Task: estimate the PET-OMat-S (machine-learned potential) result for orthorhombic Ti7VSi8 (Pmmm).
Answer: bulk elastic modulus 134 GPa

Q: What does SG4 give for the tetragonal Zr4AuAg (110) surface (P4/mmm) (9.2 Å thin film) (remark: doubtful: it includes the strain energy of another functional's geometry)?
A: The surface formation energy is 1.90 J/m^2.

Task: estimate the GGA-PBEsol result for trigonal GeBi4Te7 (P-3m1).
Answer: theoretical largest eigenvalue gap in the neighborhood of the Fermi level 0.503 eV and theoretical energy gap between occupied and unoccupied states 0.503 eV
When GeBi4Te7 (P-3m1) is measured, the band gap is 0.21 eV (electrical resistivity).

Task: estimate the HSE result for the (100) surface of BaSr3Sb2O (I4mm) (5.0 Å film).
Answer: theoretical minimum direct energy gap 1.136 eV

Q: What does r²SCAN-L give for substitutional Co on the Pt site (Co_Pt) in tetragonal Fe3PtNi4 (I4/mmm) (1 out of 4) (remark: doubtful: it includes the strain energy of another functional's geometry)?
A: The ΔE_sub is 0.14 eV.

Q: What does HSE give for the tetragonal BaMn2PAs (100) surface (I4mm) (3.8 Å thin film) (remark: doubtful)?
A: The vacuum work function is 3.73 eV.

Q: What does r²SCAN+D3(BJ) give for substitutional Cl on the O site (Cl_O) (site 5 of 7) in monoclinic LaTi3O7 (P21/m) (1 out of 28) (remark: doubtful: a missing or small moment may come from starting with too little spin, or none)?
A: The ΔE_sub is 4.14 eV.

Task: estimate the mTASK result for the (0001) surface of Mg2PtSn (P63/mmc) (12.6 Å film) (remark: doubtful).
Answer: density of states within about 0.2 eV of the Fermi energy 0.240 states/eV per atom

Task: estimate the GGA-PBEsol result for tetragonal NaBaNb2O6 (P4/mmm).
Answer: density of states within about 0.4 eV of the Fermi energy 0.172 states/eV per atom

Q: What does r²SCAN give for a neutral H interstitial in Ag7Al (P-1) (24-atom cell, Ag-rich)?
A: The formation enthalpy is 0.81 eV.

Q: What does r²SCAN+SOC give for a neutral Ru vacancy (next to 6 Al and 2 Ga) in Ru3GaAl2 (Cmmm) (24-atom cell, from the pure elements)?
A: The formation enthalpy is 1.50 eV.

Q: What does GGA-PBEsol give for the orthorhombic TaPt (001) surface (Pmma) (19.9 Å thin film)?
A: The density of states within about 0.2 eV of the Fermi energy is 0.846 states/eV per atom.

Task: estimate the MACE-MPA-0 (machine-learned potential) result for orthorhombic Mn2Al5Ga (Pnnm).
Answer: formation energy from the elements -0.22 eV atom⁻¹

Q: What does HSEsol give for a (100)-cut slab of Rb2MgHF3 (approximately 10 Å in thickness, {100}-oriented in the parent tetragonal frame, potassium in place of the outermost rubidium)?
A: The electron affinity χ is 0.68 eV.

Task: estimate the r²SCAN result for tetragonal TiNb2Ge2 (P4/mbm).
Answer: formation energy from the elements -0.62 eV atom⁻¹

Q: What does HISS give for the (110) surface of Hf4MnRh3 (P4/mmm) (4.5 Å film) (remark: doubtful)?
A: The vacuum work function is 3.99 eV.